First-principles data

formula & symmetry & method & remark & energy of mixing from Rb3NbSe3Te and Rb3TaSe3Te in the Cmc21 structure [meV/atom] \\
\hline
Rb$_{6}$TaNbSe$_{6}$Te$_{2}$ & Cm & DFT (LDA) & doubtful: it includes the strain energy of another functional's geometry & 0.025 \\